Calculated properties

crystal; symmetry; case; method; result
NiBaTe2O8; #148; spins parallel; PBEsol0; largest single-site spin moment (m_max) 1.679 μB
lanthanum ruthenium germanide (La3Ru2Ge3); #12; -; DFT (PBEsol); formation enthalpy -0.62 eV per atom